Within r²SCAN, hexagonal LuRh₃B₂ (P6/mmm, #191) is found to have a field gradient Vzz (Lu) of 14.0 ×10²¹ V/m², a field gradient's asymmetry (Lu) of 0.00, a quadrupole coupling size (Lu) of 1179 MHz, a highest NQR line (Lu) of 253 MHz, a field gradient Vzz (Rh) of 7.16 ×10²¹ V/m² and a field gradient's asymmetry (Rh) of 0.79.
Within r²SCAN, Zn3Sb2 (P-421m) is found to have a field gradient Vzz (Sb) of -3.73 ×10²¹ V/m², a field gradient's asymmetry (Sb) of 0.58, a quadrupole coupling size (Sb) of 49.0 MHz and a highest NQR line (Sb) of 13.9 MHz.
tetragonal Fe₆IrGe (P4/mmm, #123) was studied in r²SCAN, where its field gradient Vzz (Ge) equals 1.12 ×10²¹ V/m², its field gradient's asymmetry (Ge) equals 0.00, its quadrupole coupling size (Ge) equals 5.30 MHz and its highest NQR line (Ge) equals 0.883 MHz.
Within r²SCAN, TlCu4Se3 (P4/mmm) is found to have a field gradient Vzz (Tl) of 1.62 ×10²¹ V/m², a field gradient's asymmetry (Tl) of 0.00, a field gradient Vzz (Cu) of -2.77 ×10²¹ V/m², a field gradient's asymmetry (Cu) of 0.03, a quadrupole coupling size (Cu) of 14.8 MHz and a highest NQR line (Cu) of 7.38 MHz.
Within r²SCAN+U, monoclinic Na₂AgCeBr₆ (C2, #5) is found to have a field gradient Vzz (Ag) of -2.70 ×10²¹ V/m² and a field gradient's asymmetry (Ag) of 0.13.
Y3PtGa3Ge2 (P-62m) was studied in r²SCAN, where its field gradient Vzz (Ge) equals -13.0 ×10²¹ V/m², its field gradient's asymmetry (Ge) equals 0.00, its quadrupole coupling size (Ge) equals 61.5 MHz and its highest NQR line (Ge) equals 10.2 MHz.
Within r²SCAN, orthorhombic NaCuHfSeS₂ (Cmcm, #63) is found to have a field gradient Vzz (Se) of -2.45 ×10²¹ V/m², a field gradient's asymmetry (Se) of 0.87, a field gradient Vzz (S) of 3.23 ×10²¹ V/m², a field gradient's asymmetry (S) of 0.57, a quadrupole coupling size (S) of 5.42 MHz and a highest NQR line (S) of 2.85 MHz.
SrCr6S8 (R-3) was studied in r²SCAN, where its field gradient Vzz (Sr) equals -6.42 ×10²¹ V/m², its field gradient's asymmetry (Sr) equals 0.22, its quadrupole coupling size (Sr) equals 47.4 MHz, its highest NQR line (Sr) equals 7.86 MHz, its field gradient Vzz (Cr) equals 1.80 ×10²¹ V/m² and its field gradient's asymmetry (Cr) equals 0.97.
hexagonal CaMnOS (P6₃mc, #186) was studied in r²SCAN, where its field gradient Vzz (Ca) equals 4.03 ×10²¹ V/m², its field gradient's asymmetry (Ca) equals 0.01, its quadrupole coupling size (Ca) equals 3.97 MHz, its highest NQR line (Ca) equals 0.851 MHz, its field gradient Vzz (Mn) equals -6.97 ×10²¹ V/m² and its field gradient's asymmetry (Mn) equals 0.12.
Within r²SCAN, orthorhombic VMnIr₂ (Pmm2, #25) is found to have a field gradient Vzz (V) of -2.76 ×10²¹ V/m², a field gradient's asymmetry (V) of 0.30, a quadrupole coupling size (V) of 3.48 MHz, a highest NQR line (V) of 0.738 MHz, a field gradient Vzz (Mn) of -2.17 ×10²¹ V/m² and a field gradient's asymmetry (Mn) of 0.72.
Within r²SCAN, monoclinic CaZn₂(O₂)(PO₄)₂ (C2/c, #15) is found to have a field gradient Vzz (Ca) of 3.10 ×10²¹ V/m², a field gradient's asymmetry (Ca) of 0.81, a quadrupole coupling size (Ca) of 3.06 MHz, a highest NQR line (Ca) of 0.610 MHz, a field gradient Vzz (Zn) of -3.31 ×10²¹ V/m² and a field gradient's asymmetry (Zn) of 0.60.
Within r²SCAN, orthorhombic V₃Ru₂Pt₃ (Immm, #71) is found to have a field gradient Vzz (Ru) of -1.61 ×10²¹ V/m², a field gradient's asymmetry (Ru) of 0.09, a quadrupole coupling size (Ru) of 17.9 MHz and a highest NQR line (Ru) of 5.37 MHz.